Calculated properties

- gallium diffusion in bulk face-centered cubic gold: RPBE (remark: the same calculation in r2SCAN missed its lab check) migration barrier of the pair of substitutional Ga and a vacancy on Au sites 0.30 eV